First-principles data

compound & space group & system & functional & remark & result \\
\hline
BaCu2Mg & No. 166 & - & DFT-HSE06 & - & DOS near E_F (about ±0.2 eV) 0.495 states/eV per atom; average Fermi velocity 6.240 10⁵ m/s \\
B4FeHf & No. 65 & S_{B} (site 2 of 3), 1 out of 16 & DFT-HSE06 & - & DOS near E_F (about ±0.4 eV) 0.248 states/eV per atom \\
Ni5O3S5 & No. 8 & - & r²SCAN+rVV10 & - & DOS near E_F (about ±0.4 eV) 0.554 states/eV per atom \\
Ge2Pd3Zr & No. 26 & Bi_{Ge} (next to 8 Pd and 1 Zr), 1 out of 8 & SevenNet-l3i5 (machine-learned potential) & - & substitution energy E_sub 1.01 eV \\
cadmium diarsenide (CdAs2) & No. 98 & Bi_{As}, 25% Bi doping & SCAN & - & theoretical highest occupied to lowest unoccupied eigenvalue gap 0.116 eV \\
Ge3SnY3 & No. 63 & - & PET-MAD-S 1.6 (machine-learned potential) & - & arithmetic mean of the Voigt and Reuss shear moduli 42.98 GPa; Young's modulus (Voigt–Reuss–Hill average) 106.0 GPa; highest Γ-point phonon frequency of the simulation cell 207.7 1/cm; Y3Ge4–Y3Sn4 mixing energy (Cmcm endmembers as reference) -21.36 meV/atom; polycrystalline Poisson's ratio ν (Hill average) 0.233; polycrystalline longitudinal elastic wave velocity v_l 4.484 km/s \\
strontium orthostannate (Sr2SnO4) & No. 138 & Ag_{Sr}, 1 out of 8 & DFT-HSE06 & doubtful: it includes the strain energy of another functional's geometry & substitution energy E_sub 7.28 eV \\
magnesium oxide (MgO) & - & Ga_{Mg}, 1 out of 16 & DFT (LDA) & doubtful: the moment doesn't fit the electron count, so bands are partly filled on this k-mesh & total spin moment per cell 0.588 μ_B; highest spin magnetic moment among all atomic sites 0.222 μ_B \\
Ir2Rh7 & No. 162 & Ni_{Ir}, 1 out of 6 & DFT-PBEsol & - & DOS near E_F (about ±0.4 eV) 1.303 states/eV per atom \\
bismuth selenobromide (BiSeBr) & No. 156 & 2D sheet, layer count 1 & HLE17 & - & directional harmonic mean hole mass ⟨1/m_h*⟩⁻¹ 1.277 m0 \\
NaCl-type tin arsenide & - & - & WC & - & theoretical E_g 0.00 eV \\
AgAu2Mg2 & No. 127 & In_{Ag}, 1 out of 8 & DFT-HSE06 & - & DOS near E_F (about ±0.4 eV) 0.263 states/eV per atom \\